According to r2SCAN+rVV10, NaLi11P4 in Pm-3m has a mass density of 1.72 g/cc, an energy above the lowest-energy combination of other phases of 37 meV per atom and an E_coh of 2.80 eV atom⁻¹. At the DFT (r2SCAN) level, Sc4KB4O2N in P-3m1, no. 164 shows a compression modulus of 158 GPa. At the HSE06, on the structure from r2SCAN+U, of the electrons alone, at long wavelengths level, VO2F in Cmm2 shows a n_HSE06 of 1.935 and a birefringence at the HSE06 level of 0.735. According to r2SCAN+U, silver titanate in Cmcm, no. 63 has a formation energy from the elements of -1.66 eV atom⁻¹. At the DFT (r2SCAN) level, Hf4Y2NaC2N5 in R-3m, no. 166 shows a mass density of 9.09 g/cc, an energy above the lowest-energy combination of other phases of 62 meV per atom and an E_coh of 6.82 eV atom⁻¹. At the r2SCAN+rVV10 level, Dy9S8F11 in Imm2, no. 44 (remark: 4f moments left out) shows a magnetic moment per atom of 0.00 μB/atom. At the DFT (r2SCAN) level, IrOs4Ru2 in P6_3/mmc, no. 194 shows a magnetic moment per atom of 0.00 μB/atom. According to DFT (r2SCAN), Nb2Bi3LaPbO11Te in C2/m, no. 12 has a mass density of 8.01 g/cc, an energy above the lowest-energy combination of other phases of 12 meV per atom, an E_coh of 5.35 eV atom⁻¹ and a N(EF) of 0.07 per eV per atom.